Calculated properties

RPBE at r2SCAN's lattice run on beta-Si3N4, Hf atom occupying a Si lattice site next to a P atom occupying a Si lattice site (HfSi–PSi), charge state +1, C1 symmetry, close to Cs finished: mean P–N distance (defect P to 4 N neighbours) = 1.648 Å